First-principles data

According to r2SCAN+rVV10, RbMg4Bi3 (space group P4/mmm) has a bulk modulus K of 24 GPa.
At the HSE06 level, ScMo2O6 (space group P21) shows a mean free path above which phonons carry half of the heat at 300 K (Boltzmann transport, HSE06) of 54.5 nm and a fractional four-phonon scattering rate Γ4/Γ_tot of heat-carrying phonons at 300 K from the HSE06 Boltzmann transport equation (BTE) of 4.1 %.
At the r2SCAN+rVV10 level, Pd4AuIn3 (space group P4/mmm) shows a transport spin polarization (negative if minority spins dominate) of 0.00 %, an rms group velocity of electrons at the Fermi energy of 9.20 10⁵ m/s, a minimum plasma energy ħω_p over all directions of 6.36 eV, a ρλ figure of merit of 10.4 10⁻¹⁶ Ω m², a ρ0λ along the optimal transport axis of 9.9 10⁻¹⁶ Ω m² and a resistivity × electron MFP, worst axis of 11.7 10⁻¹⁶ Ω m².
At the r2SCAN level, Li3MgZn (space group R3m) shows a heat of formation of -0.08 eV/atom.